Computed values

compound, space group, system, method, remark, result
Cs2PbBr4(100), No. 12, 12.5-Å-thick slab, LDA, doubtful: it includes the strain energy of another functional's geometry, surface energy 0.16 J/m²
Pd4CuIn, C2/m, "neutral Pd vacancy (next to 3 Cu, 2 In and 7 Pd), 36-atom cell", r2SCAN, -, mean outward shift of the defect site's first shell of neighbours -0.033 Å; largest shift of a host atom 0.116 Å
KCl2, No. 12, -, HSE12, -, computed smallest direct gap 4.774 eV
Zr3Ti2NbN6, No. 156, "substitutional C impurity at the N site (site 3 of 6), C doping level: 16.7%", LDA, -, density of states within about 0.4 eV of the Fermi level 0.361 states/eV per atom